crystal, system, method, result
second transition state in the aqueous cleavage of the B-N bond of B(OH)2-NHBH2 (a cluster model of boron nitride) by HF2⁻, "3 further explicit waters, etchant at 1 mol/L, associative path; at this point: H transfer", ωB97M-V/SMD//B3LYP-D4, WBI(B–N_leaving) 0.65; IAO atomic charge at the B centre 0.93 e; IAO partial charge of the leaving nitrogen atom -0.83 e
first transition state in the aqueous cleavage of the B-N bond of B(OH)2-NHB(NH2)2 (a cluster model of boron nitride) by water, "3 further explicit waters, in pure water, associative path; at this point: B-O forms", ωB97M-V/SMD//B3LYP-D4, WBI(B–N_leaving) 0.92; IAO atomic charge at the B centre 0.85 e; IAO partial charge of the leaving nitrogen atom -0.86 e; bond order (Wiberg) of the nascent B–O bond 0.35
third transition state in the aqueous cleavage of the B-N bond of B(OH)2-NHSiH3 (a cluster model of SiBN) by water (helped by H3PO4), "3 further explicit waters, etchant at 1 mol/L, associative path; at this point: B-N breaks", ωB97M-V/SMD//B3LYP-D4, WBI(B–N_leaving) 0.23; IAO atomic charge at the B centre 0.92 e; IAO partial charge of the leaving nitrogen atom -0.96 e
third transition state in the aqueous cleavage of the B-N bond of B(OH)2-NHB(NH2)2 (a cluster model of boron nitride) by OH⁻, "3 further explicit waters, etchant at 1 mol/L, associative path; at this point: B-N breaks", ωB97M-V/SMD//B3LYP-D4, WBI(B–N_leaving) 0.29; IAO atomic charge at the B centre 0.89 e; IAO partial charge of the leaving nitrogen atom -0.79 e
the second intermediate in the aqueous cleavage of the B-N bond of B(OH)2-NHB(NH2)2 (a cluster model of boron nitride) by HF2⁻, "3 further explicit waters, etchant at 1 mol/L, associative path; at this point: adduct", ωB97M-V/SMD//B3LYP-D4, WBI(B–N_leaving) 0.60; IAO atomic charge at the B centre 0.92 e; IAO partial charge of the leaving nitrogen atom -0.73 e; B-F Wiberg bond order (new bond) 0.64
first transition state in the aqueous cleavage of the B-N bond of B(OH)2-NHBH2 (a cluster model of boron nitride) by HF, "3 further explicit waters, etchant at 1 mol/L, associative path; at this point: B-F forms and H transfer", ωB97M-V/SMD//B3LYP-D4, WBI(B–N_leaving) 0.84; IAO atomic charge at the B centre 0.90 e; IAO partial charge of the leaving nitrogen atom -0.82 e; bond order (Wiberg) of the nascent B–F bond 0.28
first transition state of B-N bond breaking in the aqueous etching of SiBN by H3PO4 (modeled with the B(OH)2-NHSiH3 cluster), "3 further explicit waters, etchant at 1 mol/L, associative path; at this point: B-O forms", ωB97M-V/SMD//B3LYP-D4, WBI(B–N_leaving) 0.71; IAO atomic charge at the B centre 0.90 e; IAO partial charge of the leaving nitrogen atom -0.84 e; bond order (Wiberg) of the nascent B–O bond 0.20
first intermediate in the aqueous cleavage of the B-N bond of B(OH)2-NHBH2 (a cluster model of boron nitride) by HF, "3 further explicit waters, etchant at 1 mol/L, associative path; at this point: adduct", ωB97M-V/SMD//B3LYP-D4, WBI(B–N_leaving) 0.79; IAO atomic charge at the B centre 0.91 e; IAO partial charge of the leaving nitrogen atom -0.81 e; B-F Wiberg bond order (new bond) 0.64